Sb(0001) on Si3N4(10−10) (α-silicon nitride structure) | r²SCAN+rVV10 | interfacial separation 2.47 Å
CoS2(100)/ZrOS(100) | r²SCAN+rVV10 with HSE06 band edges (remark: this method failed a lab check: a barrier's change between two metals on one substrate) | Ec − EF at the interface 1.78 eV | EF − Ev at the interface 1.70 eV
Be on AlGaN2(000-1) | r²SCAN with HSE06 band edges (remark: this method failed its lab check) | Ec − EF at the interface 1.90 eV | EF − Ev at the interface 2.28 eV
V3B2 on Ge(111) | r2SCAN meta-GGA | interfacial energy γ 1.55 J/m^2
amorphous Ta0.6Al0.4O2.1 on SiGe | r2SCAN meta-GGA (remark: a learned potential made the glass; this method failed its lab check) | density of the dielectric 5.587 g cm⁻³ | gate dielectric optical permittivity ε_opt 3.299
Ni2B(101)/HfSe2(0001) interface | r²SCAN+rVV10 | closest atomic contact across the interface 2.29 Å | interfacial dipole -0.10 eV
ZrSe2(0001)/Mg4Ta2O9(0001) junction | r²SCAN+rVV10 with HSE06 band edges | valence-band edge of the film above that of the substrate 0.35 eV | conduction-band edge of the film above that of the substrate -4.69 eV
BeO(10-10)/Ru(10-10) interface | r²SCAN+rVV10 (remark: this method missed its lab check) | film-normal component of the film material's bulk static dielectric tensor 6.71 | surface-normal component of the film material's bulk electronic dielectric tensor 2.95
Ba0.5Sr0.5ZrO3/YLuO3 interface, coherently strained to (001)-oriented YLuO3 | a dielectric-dependent hybrid + spin-orbit coupling (remark: this method failed a lab check: barrier for electrons) | conduction-band edge of the second layer above that of the first layer 1.741 eV
TiAl(101)/NbRu(101) interface | r²SCAN+rVV10 | separation work 4.28 J/m^2 | closest atomic contact across the interface 2.40 Å | work function difference (film minus the substrate) -0.11 eV
Cu2SiSe3(010)/AlSb(110) junction | r²SCAN+rVV10 with HSE06 band edges | valence-band edge of the film above that of the substrate -0.02 eV | conduction-band edge of the film above that of the substrate -0.16 eV
cubic LaAlO3(100)/Cu2ZnSnS4(001) junction | r²SCAN+rVV10 with HSE06 band edges | valence-band edge of the film above that of the substrate -2.19 eV | conduction-band edge of the film above that of the substrate 1.35 eV